Computed values

Ga6AlNSb6 [Imm2] by HSE => volume 26 Å³ per atom
triclinic FeGe2F6 [No. 2], -2% isotropic strain within the (001) plane by r²SCAN+rVV10 => volume 15 Å³ per atom